atomic Cl adsorbed on α-cristobalite SiO2(101) with 2.4 OSiMe3 and 2.4 OH per nm², coverage 0.61 per nm²; r2SCAN+rVV10 (remark: one of several forms of this termination; at best metastable, as a reacted form is lower in r2SCAN+rVV10); shortest interfacial Cl-H bond, adsorbate Cl to substrate H 1.78 Å; shortest H···Cl hydrogen-bond distance (surface O-H donor) 2.27 Å